Computed values

Crystal, Space group, Case, Functional, Remark, Result
CrRuTa₂, "P4/mmm, #123", -, BLYP, -, D(E) averaged from about 0.2 eV below to about 0.2 eV above EF 0.397 states/eV per atom; Fermi velocity averaged over the Fermi surface 3.643 10⁵ m/s
AlOSr₃, "Pm3̄m, #221", with the lattice vectors of Sr₃InO, LDA, -, D(E) averaged from about 0.2 eV below to about 0.2 eV above EF 1.037 states/eV per atom
Ir₂ZnZr, "Fm3̄m, #225", with the lattice vectors of ZrCu₂Zn, GGA-PBEsol, -, D(E) averaged from about 0.2 eV below to about 0.2 eV above EF 0.103 states/eV per atom; ρ × λ (directional average) 62.90 10⁻¹⁶ Ω m²
Re3SnGe2, P6/mmm, on the lattice of Mn3SnGe2, optB86b-vdW, -, D(E) averaged from about 0.2 eV below to about 0.2 eV above EF 0.797 states/eV per atom
Ag2InSnSb2, R3m, -0.75% uniaxial strain along [0001], GGA-PBEsol, -, D(E) averaged from about 0.2 eV below to about 0.2 eV above EF 0.416 states/eV per atom; strain energy per atom 0.013 meV/atom; uniaxial stress (tension positive) -0.076 GPa
AgAl₅Ti₄, "P4/mmm, #123", -, HSE03, -, D(E) averaged from about 0.2 eV below to about 0.2 eV above EF 0.522 states/eV per atom
ScCu2Si2, I4/mmm, -, HISS, -, D(E) averaged from about 0.2 eV below to about 0.2 eV above EF 0.160 states/eV per atom
OP₂Zr₂, "C2/m, #12", ε_biax = -3% in the (100) plane, vdW-DF-cx, doubtful: the result may owe much to the strain of another method's geometry, D(E) averaged from about 0.2 eV below to about 0.2 eV above EF 0.171 states/eV per atom
ScPt5Si, P4/mmm, -, HISS, -, D(E) averaged from about 0.2 eV below to about 0.2 eV above EF 0.216 states/eV per atom
Fe₄NbPd, "F4̄3m, #216", -, rev-vdW-DF2, -, D(E) averaged from about 0.2 eV below to about 0.2 eV above EF 1.051 states/eV per atom; spin polarization P close to the Fermi level -24.65 %; largest local magnetic moment (spin contribution) 1.680 Bohr magnetons
Y2HfNbSi2, P-4m2, on the lattice of Y2TaNbSi2, r2SCAN+D3(BJ)-ATM, -, D(E) averaged from about 0.2 eV below to about 0.2 eV above EF 0.846 states/eV per atom
Ga₃Mg₃PdPt₂, "P6̄2m, #189", -, HSEsol, doubtful, D(E) averaged from about 0.2 eV below to about 0.2 eV above EF 0.241 states/eV per atom
LaNiBN, P4/nmm, -, HSE, -, D(E) averaged from about 0.2 eV below to about 0.2 eV above EF 0.293 states/eV per atom
S₂SeTeTi₂, "P3m1, #156", -, SCAN, -, D(E) averaged from about 0.2 eV below to about 0.2 eV above EF 0.345 states/eV per atom
CoRh2Zn, P4/mmm, -, SCAN+rVV10, -, D(E) averaged from about 0.2 eV below to about 0.2 eV above EF 0.514 states/eV per atom; Fermi velocity averaged over the Fermi surface 4.545 10⁵ m/s; spin polarization P close to the Fermi level -31.41 %; largest local magnetic moment (spin contribution) 2.327 Bohr magnetons
CaGeO, "P4/nmm, #129", -, GGA-PBEsol, -, D(E) averaged from about 0.2 eV below to about 0.2 eV above EF 0.213 states/eV per atom; isotropically averaged Drude plasma energy 6.512 eV; unscreened plasma energy in the basal plane 7.942 eV; unscreened plasma frequency along c 1.037 eV; ρ × λ (directional average) 13.27 10⁻¹⁶ Ω m²; basal-plane ρλ 8.948 10⁻¹⁶ Ω m²
AuCuHfPt, "I4̄m2, #119", -, GGA-PBEsol, -, D(E) averaged from about 0.2 eV below to about 0.2 eV above EF 0.559 states/eV per atom; Fermi velocity averaged over the Fermi surface 2.245 10⁵ m/s; Hill-averaged shear modulus GH 46.28 GPa; E_VRH 128.6 GPa; elastic stiffness constant C11 220.5 GPa; elastic stiffness constant C12 172.9 GPa
Ag₄Ru, "R3̄m, #166", -, r2SCAN+rVV10, -, D(E) averaged from about 0.2 eV below to about 0.2 eV above EF 0.493 states/eV per atom; spin polarization P close to the Fermi level -31.72 %; largest local magnetic moment (spin contribution) 1.373 Bohr magnetons
In₈Mg, "I4/mmm, #139", -, GGA-PBEsol, doubtful, D(E) averaged from about 0.2 eV below to about 0.2 eV above EF 0.397 states/eV per atom
Ag₆IrSc, "Fm3̄m, #225", with the lattice vectors of ScIrRh₆, r²SCAN, doubtful, D(E) averaged from about 0.2 eV below to about 0.2 eV above EF 0.457 states/eV per atom
Si₃Sr₂Zn, "Cm, #8", -, HSE, -, D(E) averaged from about 0.2 eV below to about 0.2 eV above EF 0.167 states/eV per atom
SSc₂Te, "P6₃/mmc, #194", -, r²SCAN, -, D(E) averaged from about 0.2 eV below to about 0.2 eV above EF 0.347 states/eV per atom
Ni3Sn4, C2/m, -, WC, -, D(E) averaged from about 0.2 eV below to about 0.2 eV above EF 0.426 states/eV per atom
Ca₂MgPd₂, "Immm, #71", ε_biax = +2.4% in the (001) plane, HSE, -, D(E) averaged from about 0.2 eV below to about 0.2 eV above EF 0.360 states/eV per atom; strain energy per atom 8.338 meV/atom; mean in-plane normal stress in the tension-positive convention 2.445 GPa